{"compound": "wurtzite GaN", "space_group": "P63mc", "system": "In on Ga's site next to interstitial Ga, in its lowest form at each charge", "method": "r2SCAN", "remark": "not checked against measurements", "relaxation volume ΔV_rel of the +1 charge state, Fermi energy at the valence band edge [Å3]": 27.2, "Ω_rel for q = +1 with E_F at the conduction-band minimum [Å3]": 32.9, "dΔE_f/dε for (001) in-plane biaxial strain (positive in tension), q = +1, ε_F = 0 at the VBM [meV/%]": -327, "strain derivative of the defect formation energy for uniaxial stress along [100] (tensile strain positive), charge state +1, E_F at the VBM, minimum over defect orientations [meV/%]": -158, "formation energy change per unit tensile strain under [100] uniaxial stress, highest value over orientations, q = +1, E_F at the valence band maximum [meV/%]": -79}
{"compound": "monoclinic HfO₂", "system": "S substituting for O paired with Sr substituting for Hf, most stable configuration of each charge state", "method": "r2SCAN", "remark": "not checked against measurements", "relaxation volume ΔV_rel of the -2 charge state, Fermi energy at the valence band edge [Å3]": 17.2, "Ω_rel for q = -2 with E_F at the conduction-band minimum [Å3]": 15.5, "dΔE_f/dε for (001) in-plane biaxial strain (positive in tension), q = -2, ε_F = 0 at the VBM [meV/%]": -565, "∂E_form/∂ε for [100] uniaxial loading with free lateral relaxation, tensile strain positive, charge -2, Fermi energy at the VBM [meV/%]": -158}